DFT results

When an interstitial H atom in HoNiCuSi2 (space group P4/nmm, #129) is calculated with r2SCAN meta-GGA (remark: 4f moments left out), the H–host binding energy for a single guest atom is -0.36 eV, the lattice volume expansion due to a single hydrogen interstitial is 2.0 Å³ and the change in total cell magnetisation on addition of one hydrogen atom is 0.00 μB.